DFT results

[DFT (r2SCAN)] Zr2VAu (P4/mmm, #123): mean atomic volume = 19 Å^3/atom
[DFT-PBEsol] Co2Pd2Cu3 (Imm2, #44), +1% uniaxial strain along [100]: mean atomic volume = 12 Å^3/atom